Formula	Space group	Method	Enthalpy of formation [eV/atom]
Y2Rh2Au	P4/mbm, no. 127	r2SCAN meta-GGA	-0.85